Calculated properties

Compound; Space group; System; Theory; Remark; Result
a-InGaZnO (In:Ga:Zn = 1:1:2); -; "O atom (bonded to 1 In and 3 Zn; 3.74 Å from the defect) at interstitial H (charge +1; as a hydroxyl; nearest metals Zn at 2.3 Å, Zn at 2.5 Å, Ga at 2.5 Å, In at 2.9 Å and Ga at 3.0 Å)"; LAK on r2SCAN geometries; "such values missed their lab check; a learned potential made the glass"; quadrupole coupling C_Q of ¹⁷O -2.56 MHz
Li2AuGa; F-43m; -; r2SCAN + spin-orbit coupling; not checked against measurements; "electron-phonon coupling constant λ 0.476; transport electron-phonon coupling constant λ_tr 0.476; logarithmic average phonon energy ω_log 12.8 meV"
amorphous In-Ga-Zn oxide (In:Ga:Zn = 2:1:1); -; "O atom (bonded to 2 In and 2 Zn; 3.93 Å from the defect) at an O vacancy holding one H (charge -1; as H on metal; the missing O was bonded to 2 In and 1 Ga; nearest metals In at 1.9 Å, Ga at 2.1 Å, In at 2.3 Å, Zn at 2.7 Å and Zn at 3.2 Å)"; LAK on r2SCAN geometries; "such values missed their lab check; a learned potential made the glass; it may ionize in a larger cell; metals trap two of the electrons, and in HSE06 such forms are almost never as stable as charge +1"; quadrupole coupling C_Q of ¹⁷O -3.64 MHz
amorphous Si3N4 with 4.3 NH2 and 4.3 NH per nm²; -; "reaction N-H* + Hf(MeCp)2Me(OMe) → N-Hf(MeCp)2Me* + MeOH (Hf(MeCp)2Me(OMe) = methoxo(methyl)bis(methylcyclopentadienyl)hafnium) at a full inhibitor layer of butanal (bound by butanal → C4H8O*; 0.9 per nm²), 1.16 nm² cell, gas at 10 Pa"; transition-state theory on rev-vdW-DF2//r2SCAN+rVV10; "not checked against measurements; its edge-sharing tetrahedra may be unusually reactive; one patch of a glass that a learned potential made; the slab has a lower form; with estimated vibrations"; "log10 of the net rate per site in s⁻¹, ignoring competing reactions (150 °C) -7.8; log10 of the net rate per site in s⁻¹, ignoring competing reactions (250 °C) -7.2; log10 of the net rate per site in s⁻¹, ignoring competing reactions (350 °C) -6.7"